DFT results

- tetragonal PtPd3La2As4 (P-4m2, no. 115): DFT (r2SCAN) plasma energy ħω_p 3.85 eV, rms band velocity at the Fermi level 6.05 ×10⁵ m/s, bulk resistivity × electron mean free path 20.8 ×10⁻¹⁶ Ω m², minimum plasma frequency 2.64 eV, largest principal plasma frequency 4.33 eV, electrical resistivity times electron mean free path (ρ·λ) for transport along the best axis 16.2 ×10⁻¹⁶ Ω m²
- orthorhombic Mo2WTa (Imm2, no. 44): DFT (r2SCAN) plasma energy ħω_p 6.72 eV, rms band velocity at the Fermi level 8.46 ×10⁵ m/s, bulk resistivity × electron mean free path 9.86 ×10⁻¹⁶ Ω m², minimum plasma frequency 6.26 eV, largest principal plasma frequency 7.04 eV, electrical resistivity times electron mean free path (ρ·λ) for transport along the best axis 9.12 ×10⁻¹⁶ Ω m²
- orthorhombic Sn3ZnV12 (Pmmm, no. 47): DFT (r2SCAN) plasma energy ħω_p 0.95 eV, rms band velocity at the Fermi level 1.06 ×10⁵ m/s, bulk resistivity × electron mean free path 61.7 ×10⁻¹⁶ Ω m², minimum plasma frequency 0.93 eV, largest principal plasma frequency 1.00 eV, electrical resistivity times electron mean free path (ρ·λ) for transport along the best axis 56.2 ×10⁻¹⁶ Ω m²
- tetragonal Ir4NiLa2Ge3 (P-4m2, no. 115): DFT (r2SCAN) plasma energy ħω_p 2.43 eV, rms band velocity at the Fermi level 2.86 ×10⁵ m/s, bulk resistivity × electron mean free path 26.0 ×10⁻¹⁶ Ω m², minimum plasma frequency 0.95 eV, largest principal plasma frequency 2.90 eV, electrical resistivity times electron mean free path (ρ·λ) for transport along the best axis 18.5 ×10⁻¹⁶ Ω m²
- orthorhombic Au7Ag2Cu2 (Imm2, no. 44): DFT (r2SCAN) plasma energy ħω_p 6.70 eV, rms band velocity at the Fermi level 10.4 ×10⁵ m/s, bulk resistivity × electron mean free path 11.8 ×10⁻¹⁶ Ω m², minimum plasma frequency 6.53 eV, largest principal plasma frequency 6.89 eV, electrical resistivity times electron mean free path (ρ·λ) for transport along the best axis 11.1 ×10⁻¹⁶ Ω m²
- tetragonal Mo6Ta (I4/mmm, no. 139): DFT (r2SCAN) plasma energy ħω_p 6.23 eV, rms band velocity at the Fermi level 7.78 ×10⁵ m/s, bulk resistivity × electron mean free path 10.5 ×10⁻¹⁶ Ω m², minimum plasma frequency 6.02 eV, largest principal plasma frequency 6.33 eV, electrical resistivity times electron mean free path (ρ·λ) for transport along the best axis 10.4 ×10⁻¹⁶ Ω m²
- rhombohedral Pd2RhRu (R3m, no. 160): DFT (r2SCAN) plasma energy ħω_p 6.19 eV, rms band velocity at the Fermi level 3.72 ×10⁵ m/s, bulk resistivity × electron mean free path 5.75 ×10⁻¹⁶ Ω m², minimum plasma frequency 5.59 eV, largest principal plasma frequency 6.48 eV, electrical resistivity times electron mean free path (ρ·λ) for transport along the best axis 5.35 ×10⁻¹⁶ Ω m²
- Ba6Au5Bi (Immm): DFT (r2SCAN) plasma energy ħω_p 2.81 eV, rms band velocity at the Fermi level 3.71 ×10⁵ m/s, bulk resistivity × electron mean free path 25.2 ×10⁻¹⁶ Ω m², minimum plasma frequency 2.42 eV, largest principal plasma frequency 3.03 eV, electrical resistivity times electron mean free path (ρ·λ) for transport along the best axis 21.8 ×10⁻¹⁶ Ω m²
- orthorhombic MgY8 (Fmmm, no. 69): DFT (r2SCAN) plasma energy ħω_p 1.77 eV, rms band velocity at the Fermi level 2.02 ×10⁵ m/s, bulk resistivity × electron mean free path 34.5 ×10⁻¹⁶ Ω m², minimum plasma frequency 1.58 eV, largest principal plasma frequency 2.08 eV, electrical resistivity times electron mean free path (ρ·λ) for transport along the best axis 25.7 ×10⁻¹⁶ Ω m²
- monoclinic Ag6Pd5 (C2/m, no. 12): DFT (r2SCAN) plasma energy ħω_p 4.89 eV, rms band velocity at the Fermi level 6.66 ×10⁵ m/s, bulk resistivity × electron mean free path 15.1 ×10⁻¹⁶ Ω m², minimum plasma frequency 4.43 eV, largest principal plasma frequency 5.25 eV, electrical resistivity times electron mean free path (ρ·λ) for transport along the best axis 13.5 ×10⁻¹⁶ Ω m²
- tetragonal Al2MnCr3 (P4mm, no. 99): DFT (r2SCAN) plasma energy ħω_p 2.10 eV, rms band velocity at the Fermi level 2.30 ×10⁵ m/s, bulk resistivity × electron mean free path 28.6 ×10⁻¹⁶ Ω m², minimum plasma frequency 1.37 eV, largest principal plasma frequency 2.38 eV, electrical resistivity times electron mean free path (ρ·λ) for transport along the best axis 22.8 ×10⁻¹⁶ Ω m²
- Mg13Pt2 (P-1): DFT (r2SCAN) plasma energy ħω_p 5.05 eV, rms band velocity at the Fermi level 7.83 ×10⁵ m/s, bulk resistivity × electron mean free path 16.2 ×10⁻¹⁶ Ω m², minimum plasma frequency 4.40 eV, largest principal plasma frequency 5.66 eV, electrical resistivity times electron mean free path (ρ·λ) for transport along the best axis 13.4 ×10⁻¹⁶ Ω m²
- TiFeGe (I4/mmm): DFT (r2SCAN) plasma energy ħω_p 3.49 eV, rms band velocity at the Fermi level 3.48 ×10⁵ m/s, bulk resistivity × electron mean free path 14.9 ×10⁻¹⁶ Ω m², minimum plasma frequency 3.37 eV, largest principal plasma frequency 3.56 eV, electrical resistivity times electron mean free path (ρ·λ) for transport along the best axis 14.6 ×10⁻¹⁶ Ω m²
- LaTe2S (Cmcm): r²SCAN+rVV10 plasma energy ħω_p 6.48 eV, rms band velocity at the Fermi level 16.9 ×10⁵ m/s, bulk resistivity × electron mean free path 19.8 ×10⁻¹⁶ Ω m², minimum plasma frequency 0.23 eV, largest principal plasma frequency 7.95 eV, electrical resistivity times electron mean free path (ρ·λ) for transport along the best axis 13.1 ×10⁻¹⁶ Ω m²
- monoclinic Ag5AsO6 (C2/m, no. 12): DFT (r2SCAN) plasma energy ħω_p 1.42 eV, rms band velocity at the Fermi level 1.56 ×10⁵ m/s, bulk resistivity × electron mean free path 41.1 ×10⁻¹⁶ Ω m², minimum plasma frequency 1.26 eV, largest principal plasma frequency 1.67 eV, electrical resistivity times electron mean free path (ρ·λ) for transport along the best axis 31.3 ×10⁻¹⁶ Ω m²
- monoclinic Ga2Cu5S7 (C2, no. 5): DFT (r2SCAN) plasma energy ħω_p 2.72 eV, rms band velocity at the Fermi level 2.89 ×10⁵ m/s, bulk resistivity × electron mean free path 21.5 ×10⁻¹⁶ Ω m², minimum plasma frequency 2.50 eV, largest principal plasma frequency 3.00 eV, electrical resistivity times electron mean free path (ρ·λ) for transport along the best axis 17.2 ×10⁻¹⁶ Ω m²
- orthorhombic Au5SrSi2 (Immm, no. 71): DFT (r2SCAN) plasma energy ħω_p 4.83 eV, rms band velocity at the Fermi level 7.72 ×10⁵ m/s, bulk resistivity × electron mean free path 17.1 ×10⁻¹⁶ Ω m², minimum plasma frequency 4.61 eV, largest principal plasma frequency 4.97 eV, electrical resistivity times electron mean free path (ρ·λ) for transport along the best axis 16.1 ×10⁻¹⁶ Ω m²
- tetragonal InZrIr2 (I4/mmm, no. 139): DFT (r2SCAN) plasma energy ħω_p 5.22 eV, rms band velocity at the Fermi level 8.73 ×10⁵ m/s, bulk resistivity × electron mean free path 16.0 ×10⁻¹⁶ Ω m², minimum plasma frequency 2.26 eV, largest principal plasma frequency 8.45 eV, electrical resistivity times electron mean free path (ρ·λ) for transport along the best axis 6.22 ×10⁻¹⁶ Ω m²
- tetragonal WTa (P4/nmm, no. 129): DFT (r2SCAN) plasma energy ħω_p 7.43 eV, rms band velocity at the Fermi level 7.81 ×10⁵ m/s, bulk resistivity × electron mean free path 7.30 ×10⁻¹⁶ Ω m², minimum plasma frequency 7.17 eV, largest principal plasma frequency 7.56 eV, electrical resistivity times electron mean free path (ρ·λ) for transport along the best axis 7.03 ×10⁻¹⁶ Ω m²
- FeIr2 (Cm): DFT (r2SCAN) plasma energy ħω_p 4.22 eV, rms band velocity at the Fermi level 3.55 ×10⁵ m/s, bulk resistivity × electron mean free path 11.5 ×10⁻¹⁶ Ω m², minimum plasma frequency 2.47 eV, largest principal plasma frequency 5.82 eV, electrical resistivity times electron mean free path (ρ·λ) for transport along the best axis 6.76 ×10⁻¹⁶ Ω m²
- cubic AuCa4 (Pm-3m, no. 221): DFT (r2SCAN) plasma energy ħω_p 3.33 eV, rms band velocity at the Fermi level 5.41 ×10⁵ m/s, bulk resistivity × electron mean free path 26.2 ×10⁻¹⁶ Ω m², current spin polarisation P -7 %
- orthorhombic Zn3Ag4Sr2 (Fmmm, no. 69): DFT (r2SCAN) plasma energy ħω_p 4.75 eV, rms band velocity at the Fermi level 6.29 ×10⁵ m/s, bulk resistivity × electron mean free path 15.3 ×10⁻¹⁶ Ω m², minimum plasma frequency 4.52 eV, largest principal plasma frequency 5.14 eV, electrical resistivity times electron mean free path (ρ·λ) for transport along the best axis 13.8 ×10⁻¹⁶ Ω m²
- tetragonal Zn2Cu2Ca (I4/mmm, no. 139): DFT (r2SCAN) plasma energy ħω_p 6.70 eV, rms band velocity at the Fermi level 8.67 ×10⁵ m/s, bulk resistivity × electron mean free path 10.2 ×10⁻¹⁶ Ω m², minimum plasma frequency 5.76 eV, largest principal plasma frequency 7.12 eV, electrical resistivity times electron mean free path (ρ·λ) for transport along the best axis 9.09 ×10⁻¹⁶ Ω m²
- orthorhombic In2Ti (Cmmm, no. 65): DFT (r2SCAN) plasma energy ħω_p 3.32 eV, rms band velocity at the Fermi level 4.41 ×10⁵ m/s, bulk resistivity × electron mean free path 20.8 ×10⁻¹⁶ Ω m², minimum plasma frequency 2.74 eV, largest principal plasma frequency 3.63 eV, electrical resistivity times electron mean free path (ρ·λ) for transport along the best axis 17.4 ×10⁻¹⁶ Ω m²